DFT results

| Compound | Space group | Functional | Result |
|---|---|---|---|
| orthorhombic Ag3Sn | - | r2SCAN meta-GGA | Ag RMS displacement per axis at 0 K 0.045 angstrom; Sn RMS displacement per axis at 0 K 0.041 angstrom |
| Ba2Co(BO3)2 | C2/m | r2SCAN+U | Ba RMS displacement per axis at 0 K 0.037 angstrom; Co RMS displacement per axis at 0 K 0.043 angstrom; B RMS displacement per axis at 0 K 0.053 angstrom; O RMS displacement per axis at 0 K 0.061 angstrom |
| BiAlIrO6 | P-31c | r2SCAN meta-GGA | Bi RMS displacement per axis at 0 K 0.032 angstrom; Al RMS displacement per axis at 0 K 0.045 angstrom; Ir RMS displacement per axis at 0 K 0.026 angstrom; O RMS displacement per axis at 0 K 0.055 angstrom |
| Na4VO4(OH) | Pnma, #62 | r2SCAN meta-GGA | Na RMS displacement per axis at 0 K 0.069 angstrom; V RMS displacement per axis at 0 K 0.042 angstrom; O RMS displacement per axis at 0 K 0.068 angstrom; H RMS displacement per axis at 0 K 0.153 angstrom |
| Mg2Co3O8 | P-1, #2 | r2SCAN+U | Mg RMS displacement per axis at 0 K 0.051 angstrom; Co RMS displacement per axis at 0 K 0.033 angstrom; O RMS displacement per axis at 0 K 0.051 angstrom |
| BaMnO2Br | Cmcm | r2SCAN+U | Ba RMS displacement per axis at 0 K 0.039 angstrom; Mn RMS displacement per axis at 0 K 0.044 angstrom; O RMS displacement per axis at 0 K 0.060 angstrom; Br RMS displacement per axis at 0 K 0.052 angstrom |
| AgCuF6 | R-3 | r2SCAN meta-GGA | Ag RMS displacement per axis at 0 K 0.034 angstrom; Cu RMS displacement per axis at 0 K 0.037 angstrom; F RMS displacement per axis at 0 K 0.064 angstrom |
| Ga2O3 | P6_3/mmc, #194 | r2SCAN meta-GGA | Ga RMS displacement per axis at 0 K 0.037 angstrom; O RMS displacement per axis at 0 K 0.052 angstrom |
| Y3BiRu4O14 | R-3m, #166 | r2SCAN meta-GGA | Y RMS displacement per axis at 0 K 0.039 angstrom; Bi RMS displacement per axis at 0 K 0.032 angstrom; Ru RMS displacement per axis at 0 K 0.029 angstrom; O RMS displacement per axis at 0 K 0.054 angstrom |
| SrPd3O6 | Cmmm | r2SCAN meta-GGA | Sr RMS displacement per axis at 0 K 0.039 angstrom; Pd RMS displacement per axis at 0 K 0.030 angstrom; O RMS displacement per axis at 0 K 0.051 angstrom |
| SrLaAgS3 | Pnma | r2SCAN+rVV10 | Ag RMS displacement per axis at 0 K 0.045 angstrom; Sr RMS displacement per axis at 0 K 0.046 angstrom; La RMS displacement per axis at 0 K 0.037 angstrom; S RMS displacement per axis at 0 K 0.053 angstrom |
| Ca2RuO4 | Pbca | r2SCAN meta-GGA | Ca RMS displacement per axis at 0 K 0.048 angstrom; Ru RMS displacement per axis at 0 K 0.031 angstrom; O RMS displacement per axis at 0 K 0.057 angstrom |
| ScTi2N2 | Immm, #71 | r2SCAN meta-GGA | Sc RMS displacement per axis at 0 K 0.041 angstrom; Ti RMS displacement per axis at 0 K 0.038 angstrom; N RMS displacement per axis at 0 K 0.050 angstrom |
| LaO | Fddd, #70 | r2SCAN+rVV10 | La RMS displacement per axis at 0 K 0.036 angstrom; O RMS displacement per axis at 0 K 0.061 angstrom |
| Ni4Pt | I4/m, #87 | r2SCAN meta-GGA | Ni RMS displacement per axis at 0 K 0.040 angstrom; Pt RMS displacement per axis at 0 K 0.028 angstrom |
| Ca3Pd2 | R-3, #148 | r2SCAN meta-GGA | Ca RMS displacement per axis at 0 K 0.056 angstrom; Pd RMS displacement per axis at 0 K 0.047 angstrom |
| PbIBr | Pnma | r2SCAN+rVV10 | Pb RMS displacement per axis at 0 K 0.045 angstrom; I RMS displacement per axis at 0 K 0.047 angstrom; Br RMS displacement per axis at 0 K 0.050 angstrom |
| monoclinic CoGe | - | r2SCAN meta-GGA | Co RMS displacement per axis at 0 K 0.039 angstrom; Ge RMS displacement per axis at 0 K 0.040 angstrom |
| SrNbF7 | P2_1/m, #11 | r2SCAN meta-GGA | Sr RMS displacement per axis at 0 K 0.042 angstrom; Nb RMS displacement per axis at 0 K 0.035 angstrom; F RMS displacement per axis at 0 K 0.066 angstrom |
| NaMg2(SO3)2(OH)·H2O | P-1, #2 | r2SCAN+rVV10 | Na RMS displacement per axis at 0 K 0.075 angstrom; Mg RMS displacement per axis at 0 K 0.052 angstrom; H RMS displacement per axis at 0 K 0.132 angstrom; S RMS displacement per axis at 0 K 0.047 angstrom; O RMS displacement per axis at 0 K 0.064 angstrom |
| CdBeSe2 | Pna21 | r2SCAN meta-GGA | Cd RMS displacement per axis at 0 K 0.044 angstrom; Be RMS displacement per axis at 0 K 0.070 angstrom; Se RMS displacement per axis at 0 K 0.042 angstrom |
| Na2Zn2O3 | P4_32_12, #96 | r2SCAN meta-GGA | Na RMS displacement per axis at 0 K 0.065 angstrom; Zn RMS displacement per axis at 0 K 0.043 angstrom; O RMS displacement per axis at 0 K 0.061 angstrom |
| Ca5Sb3F | I4/mcm, #140 | r2SCAN+rVV10 | Ca RMS displacement per axis at 0 K 0.056 angstrom; Sb RMS displacement per axis at 0 K 0.040 angstrom; F RMS displacement per axis at 0 K 0.063 angstrom |
| Cu3Ni(OH)6Cl2 | R-3m | r2SCAN+U | Cu RMS displacement per axis at 0 K 0.044 angstrom; Ni RMS displacement per axis at 0 K 0.042 angstrom; O RMS displacement per axis at 0 K 0.057 angstrom; H RMS displacement per axis at 0 K 0.130 angstrom; Cl RMS displacement per axis at 0 K 0.059 angstrom |